First-principles data

When InAl2P2As [P3m1] (on the lattice of GaAl2P2As) is calculated with hybrid DFT (HSE06), the theoretical smallest direct gap is 1.676 eV and the hole mass (harmonic mean over directions) is 0.316 m_e.
We ran r2SCANh on HgInLaS3 [Cmcm, orthorhombic] and found that its theoretical smallest direct gap is 1.597 eV.
When ScAsSeTe2 [R-3m] is calculated with mBEEF, the theoretical smallest direct gap is 0.661 eV.
We ran HSE06+D3(BJ) on Al3In3S2Te4 [Cm, monoclinic] (in the unit cell of In3Ga3S2Te4) and found that its theoretical smallest direct gap is 1.859 eV.
We ran hybrid DFT (HSE06) on Cl6CsHgSb [P312, trigonal] and found that its theoretical smallest direct gap is 3.612 eV.
We ran hybrid DFT (HSE06) on Bi2Ga2S3Te3 [R3m, rhombohedral] and found that its theoretical smallest direct gap is 0.732 eV.
When SiI4 [I-43m] is calculated with MGGAC, the theoretical smallest direct gap is 3.360 eV.
When Br6Cu2Te [R-3, rhombohedral] is calculated with TM, the theoretical smallest direct gap is 1.250 eV.